Q: What does DFT-PBEsol give for AlIn5P6 (space group R3, No. 146)?
A: The formation energy is -0.27 eV per atom.